First-principles data

Al2 Ga2 P3 Sb1 (C2), neutral antisite Sb on the Al sublattice, 32-atom supercell, referenced to the pure elements by TPSS (remark: doubtful: it includes the strain energy of another functional's geometry) -> formation energy 2.59 eV